1. CuAg2O (C2/m, No. 12): GGA-PBEsol volume 13.3 Å³/atom
2. PbSe2 (Fm-3m): SCAN density of states within about 0.2 eV of the Fermi level 1.357 states/eV per atom, mean Fermi velocity 3.764 10⁵ m/s
3. TiW2CrN2 (P4mm, No. 99): MACE-MPA-0 (machine-learned potential) elastic constant C44 96.76 GPa, Poisson's ratio (Hill average) 0.330, longitudinal speed of sound in a polycrystal 5.898 km/s, transverse speed of sound in a polycrystal 2.970 km/s, elastic Debye temperature 442.8 K
4. Hg3SeTe2 (Cm, No. 8), Cm configuration: PBEsol0 (remark: doubtful: it includes the strain energy of another functional's geometry) energy relative to the Cc order 2.611 meV/atom
5. Hf2Pt2S6TeSe (P1, No. 1): r²SCAN50 computed band gap 2.81 eV
6. TaV2Rh3Ni6 (C2/m), +3% biaxial strain in the (100) plane: GGA-PBEsol volume 12.5 Å³/atom
7. MnAuNiAl (Pmmm, No. 47): LDA (remark: not the ground state) elastic Debye temperature 370.7 K
8. Ca4Cu4TeSSe4 (P-1): r²SCAN mean electron effective mass 0.35 m_e